Calculated properties

| Formula | Symmetry | Case | Functional | Remark | Result |
|---|---|---|---|---|---|
| ferroelectric orthorhombic hafnium dioxide | - | scandium-fluorine pair (Sc_Hf–F_O), charge +1, spin 1/2, on the O site with 3 Hf at a mean 2.10 Å, about C1 symmetry, nucleus: F with 1 Sc at 2.15 Å, 2 Hf at 2.24 to 2.26 Å and 1 O at 2.47 Å, part of the defect, 2.96 Å from the atom with the most spin | r²SCAN on HSE06 geometries | a lower, rearranged state exists; the electron may be partly the host's own; in a test radical the isotropic part was over 25% off the all-electron value | isotropic ¹⁹F hyperfine coupling a -2.45 MHz; axial ¹⁹F hyperfine coupling b (A∥ = a + 2b) 1.44 MHz |
| monoclinic zirconium oxide | P2_1/c, monoclinic | fluorine-carbon pair (F_O–C_O), charge 0, spin 1/2, on the O site with 4 Zr at a mean 2.21 Å and the O site with 3 Zr at a mean 2.09 Å, about C1 symmetry, nucleus: F with 3 Zr at 2.12 to 2.35 Å, part of the defect, 2.64 Å from the atom with the most spin | PBEsol on HSE06 geometries | this charge is never the stable one; in a test radical the isotropic part was over 25% off the all-electron value | isotropic ¹⁹F hyperfine coupling a -10.1 MHz; axial ¹⁹F hyperfine coupling b (A∥ = a + 2b) 3.17 MHz |
| magnesia (MgO) | - | vacancy-fluorine pair (V_Mg–F_O), charge 0, spin 1/2, about C4v symmetry, nucleus: F with 5 Mg at 2.07 to 2.18 Å, part of the defect, 4.31 Å from the atom with the most spin | r²SCAN on HSE06 geometries | HSE06, which gave the structure, may spread the hole too far; in a test radical the isotropic part was over 25% off the all-electron value | isotropic ¹⁹F hyperfine coupling a 1.76 MHz; axial ¹⁹F hyperfine coupling b (A∥ = a + 2b) 0.90 MHz |
| wurtzite GaN | P63mc | Ge on Ga's site next to interstitial F, charge +1, spin 1/2, about C1 symmetry, nucleus: F with 1 Ga at 1.87 Å, part of the defect, 2.15 Å from the atom with the most spin | PBEsol on HSE06 geometries | this charge is never the stable one; in a test radical the isotropic part was over 25% off the all-electron value | isotropic ¹⁹F hyperfine coupling a 262 MHz; axial ¹⁹F hyperfine coupling b (A∥ = a + 2b) 150 MHz |
| tetragonal hafnium orthosilicate (HfSiO4) | I4_1/amd, tetragonal | silicon-fluorine pair (Si_Hf–F_O), charge 0, spin 1/2, about C1 symmetry, nucleus: F with 1 Si at 1.62 Å and 1 Hf at 2.43 Å, part of the defect, 2.78 Å from the atom with the most spin | r²SCAN on HSE06 geometries | in a test radical the isotropic part was over 25% off the all-electron value | isotropic ¹⁹F hyperfine coupling a 268 MHz; axial ¹⁹F hyperfine coupling b (A∥ = a + 2b) 22.2 MHz |
| β-gallia | - | lithium-fluorine pair (Li_Ga–F_O), charge 0, spin 1/2, on the Ga site with 4 O at a mean 1.84 Å and the O site with 3 Ga at a mean 1.91 Å, about C1 symmetry, nucleus: F with 1 Li at 1.93 Å and 2 Ga at 2.02 to 2.03 Å, part of the defect, 3.01 Å from the atom with the most spin | HSE06 hybrid DFT | in a test radical the isotropic part was over 25% off the all-electron value | isotropic ¹⁹F hyperfine coupling a -1.13 MHz; axial ¹⁹F hyperfine coupling b (A∥ = a + 2b) 4.66 MHz |
| HZO (HfZrO4) | Pc, monoclinic | fluorine-aluminum pair (F_O–Al_Hf), polar orthorhombic phase, Hf and Zr in alternate (001) planes, charge -1, spin 1/2, on the O site with 2 Hf and 1 Zr at a mean 2.11 Å, about C1 symmetry, nucleus: F with 1 Al at 1.93 Å, 1 Hf at 2.40 Å and 1 Zr at 2.56 Å, part of the defect, 2.56 Å from the atom with the most spin | r²SCAN on HSE06 geometries | in a test radical the isotropic part was over 25% off the all-electron value | isotropic ¹⁹F hyperfine coupling a 49.1 MHz; axial ¹⁹F hyperfine coupling b (A∥ = a + 2b) 5.08 MHz |
| A-lanthanum(III) oxide | - | germanium-fluorine pair (Ge_La–F_O), charge +1, spin 1/2, on the O site with 6 La at a mean 2.73 Å, about Cs symmetry, nucleus: F with 5 La at 2.54 to 2.91 Å, part of the defect, 3.3 Å from the atom with the most spin | DD-PBE0 on HSE06 geometries | this charge is never the stable one | isotropic ¹⁹F hyperfine coupling a 36.1 MHz; axial ¹⁹F hyperfine coupling b (A∥ = a + 2b) 6.42 MHz; net spin on the atom (in its Voronoi cell) 0.016 electrons |
| cubic yttrium(III) oxide | - | hafnium-fluorine pair (Hf_Y–F_O), charge -1, spin 1/2, on the Y site with 6 O at a mean 2.28 Å, about C1 symmetry, nucleus: F with 3 Y at 2.26 to 2.38 Å, part of the defect, 2.32 Å from the atom with the most spin | r²SCAN on HSE06 geometries | in a test radical the isotropic part was over 25% off the all-electron value | isotropic ¹⁹F hyperfine coupling a 12.2 MHz; axial ¹⁹F hyperfine coupling b (A∥ = a + 2b) 2.57 MHz |
| alpha-aluminium oxide | R-3c, rhombohedral | zirconium-fluorine pair (Zr_Al–F_O), charge +1, spin 1/2, about C1 symmetry, nucleus: F with 2 Al at 1.79 to 1.98 Å and 1 Zr at 2.12 Å, part of the defect, 2.12 Å from the atom with the most spin | PBEsol on HSE06 geometries | in a test radical the isotropic part was over 25% off the all-electron value | isotropic ¹⁹F hyperfine coupling a 177 MHz; axial ¹⁹F hyperfine coupling b (A∥ = a + 2b) 63.2 MHz |